Q: What does PBEsol give for LiCrSe₂ [P3̄m1]?
A: The magnetization M is 0.75 μB per atom.

Q: What does PBEsol give for a (110) film of CoV (about 10 Å thick, with Ru for the outermost Co)?
A: The magnetization M is 0.50 μB per atom.